DFT results

1. CaSn<sub>2</sub> [R-3m]: r2SCAN density 4.88 g/cm^3, decomposition energy (negative if stable) -48 meV/atom, E<sub>coh</sub> 3.42 eV per atom, N(E<sub>F</sub>) 0.17 per eV per atom
2. SnGe<sub>2</sub>Si [Pca2<sub>1</sub>]: r2SCAN density 4.92 g/cm^3, decomposition energy (negative if stable) 43 meV/atom, E<sub>coh</sub> 3.88 eV per atom
3. Al<sub>4</sub>GeC<sub>2</sub> [C2/m]: r2SCAN density 2.96 g/cm^3, decomposition energy (negative if stable) 136 meV/atom, E<sub>coh</sub> 4.79 eV per atom
4. MnCoAl<sub>2</sub> [I4/mmm]: r2SCAN density 5.56 g/cm^3, decomposition energy (negative if stable) 80 meV/atom, E<sub>coh</sub> 4.14 eV per atom, N(E<sub>F</sub>) 0.40 per eV per atom
5. GeNb<sub>4</sub>Te<sub>8</sub> [Imm2]: r2SCAN density 6.78 g/cm^3, decomposition energy (negative if stable) 86 meV/atom, E<sub>coh</sub> 4.13 eV per atom, N(E<sub>F</sub>) 0.35 per eV per atom
6. BaSnSb<sub>2</sub>S<sub>6</sub> [P6<sub>3</sub>/mmc]: r2SCAN density 4.14 g/cm^3, decomposition energy (negative if stable) 86 meV/atom, E<sub>coh</sub> 3.57 eV per atom
7. BiAl2O5 [P2_1]: r2SCAN+rVV10 density 6.43 g/cm^3, decomposition energy (negative if stable) 159 meV/atom, E<sub>coh</sub> 5.43 eV per atom
8. Cs<sub>8</sub>MoAs<sub>14</sub>O<sub>4</sub> [C2]: r2SCAN+rVV10 density 4.15 g/cm^3, decomposition energy (negative if stable) 44 meV/atom, E<sub>coh</sub> 3.39 eV per atom
9. Re4Os5B [P-6m2], no spin: r2SCAN density 20.97 g/cm^3, E<sub>coh</sub> 7.72 eV per atom, N(E<sub>F</sub>) 0.536 per eV per atom
10. Ag<sub>3</sub>Cu<sub>2</sub>F<sub>9</sub> [R-3c]: r2SCAN density 6.13 g/cm^3, decomposition energy (negative if stable) 100 meV/atom, E<sub>coh</sub> 3.17 eV per atom
11. Ge2Bi5 [Pmmn]: r2SCAN+rVV10 density 8.91 g/cm^3, decomposition energy (negative if stable) 64 meV/atom, E<sub>coh</sub> 2.92 eV per atom, N(E<sub>F</sub>) 0.19 per eV per atom
12. ScTa6Ge [Pmma]: r2SCAN density 13.58 g/cm^3, decomposition energy (negative if stable) 38 meV/atom, E<sub>coh</sub> 7.17 eV per atom, N(E<sub>F</sub>) 0.98 per eV per atom
13. Li<sub>2</sub>C<sub>2</sub>O<sub>4</sub>·8H<sub>2</sub>O [P-1]: r2SCAN+rVV10 density 1.78 g/cm^3, decomposition energy (negative if stable) 38 meV/atom, E<sub>coh</sub> 4.03 eV per atom
14. BaCoN [Pbcm]: r2SCAN density 5.65 g/cm^3, E<sub>coh</sub> 4.40 eV per atom
15. SrNb<sub>2</sub>O<sub>5</sub> [P4/mmm]: r2SCAN density 5.42 g/cm^3, decomposition energy (negative if stable) 43 meV/atom, E<sub>coh</sub> 6.59 eV per atom, N(E<sub>F</sub>) 0.16 per eV per atom
16. AlTiTaN<sub>4</sub> [P2<sub>1</sub>/c]: r2SCAN density 6.79 g/cm^3, decomposition energy (negative if stable) 73 meV/atom, E<sub>coh</sub> 6.50 eV per atom
17. BaGe<sub>2</sub>NbN<sub>5</sub> [Pna2<sub>1</sub>]: r2SCAN density 5.34 g/cm^3, decomposition energy (negative if stable) 10 meV/atom, E<sub>coh</sub> 5.17 eV per atom
18. Ca<sub>3</sub>NbO<sub>5</sub> [P2<sub>1</sub>/c]: r2SCAN density 4.15 g/cm^3, decomposition energy (negative if stable) 74 meV/atom, E<sub>coh</sub> 6.09 eV per atom
19. Y<sub>2</sub>BeO<sub>4</sub> [Fddd]: r2SCAN density 4.85 g/cm^3, decomposition energy (negative if stable) 148 meV/atom, E<sub>coh</sub> 6.81 eV per atom
20. Sc<sub>4</sub>BN<sub>5</sub> [Cmc2<sub>1</sub>]: r2SCAN density 3.85 g/cm^3, decomposition energy (negative if stable) 167 meV/atom, E<sub>coh</sub> 6.48 eV per atom
21. MnRhO<sub>2</sub>(SeO<sub>3</sub>) [P2<sub>1</sub>/c]: r2SCAN+U+rVV10 density 5.84 g/cm^3, decomposition energy (negative if stable) 30 meV/atom
22. Zn<sub>2</sub>WO<sub>5</sub> [Pc]: r2SCAN density 6.82 g/cm^3, decomposition energy (negative if stable) 61 meV/atom, E<sub>coh</sub> 5.09 eV per atom
23. BaFe<sub>2</sub>O<sub>4</sub> [R-3m]: r2SCAN density 3.09 g/cm^3, decomposition energy (negative if stable) 153 meV/atom, E<sub>coh</sub> 5.27 eV per atom; vs experiment: BaFe2O4 (hexagonal, P63/mmc): density 4.78 g/cm³ (298 K, X-ray)
24. BaGa<sub>5</sub>Si<sub>3</sub> [Pmm2]: r2SCAN density 4.85 g/cm^3, decomposition energy (negative if stable) 185 meV/atom, E<sub>coh</sub> 3.46 eV per atom, N(E<sub>F</sub>) 0.15 per eV per atom
25. Zn<sub>2</sub>SnO<sub>3</sub>(CO<sub>3</sub>) [P2<sub>1</sub>/m]: r2SCAN+rVV10 density 4.85 g/cm^3, decomposition energy (negative if stable) 159 meV/atom, E<sub>coh</sub> 4.74 eV per atom
26. CrRuSbO<sub>7</sub> [P-1]: r2SCAN+U+rVV10 density 6.10 g/cm^3, decomposition energy (negative if stable) 96 meV/atom, N(E<sub>F</sub>) 0.36 per eV per atom
27. Ag2Cu3O6 [P-1]: r2SCAN density 6.18 g/cm^3, E<sub>coh</sub> 3.60 eV per atom, N(E<sub>F</sub>) 0.376 per eV per atom
28. Co4Ni [R-3m]: r2SCAN density 9.18 g/cm^3, decomposition energy (negative if stable) 19 meV/atom, E<sub>coh</sub> 4.71 eV per atom, N(E<sub>F</sub>) 0.48 per eV per atom
29. In<sub>3</sub>N [P3m1]: r2SCAN density 7.02 g/cm^3, E<sub>coh</sub> 3.02 eV per atom, N(E<sub>F</sub>) 0.24 per eV per atom
30. CaAl<sub>2</sub>TaS<sub>6</sub> [P-1]: r2SCAN+rVV10 density 3.56 g/cm^3, decomposition energy (negative if stable) 43 meV/atom, E<sub>coh</sub> 5.12 eV per atom
31. NdTcAsO [P4/nmm]: r2SCAN density 7.75 g/cm^3, decomposition energy (negative if stable) -15 meV/atom, N(E<sub>F</sub>) 0.30 per eV per atom
32. In<sub>9</sub>B [C2/m]: r2SCAN density 7.13 g/cm^3, E<sub>coh</sub> 2.74 eV per atom, N(E<sub>F</sub>) 0.40 per eV per atom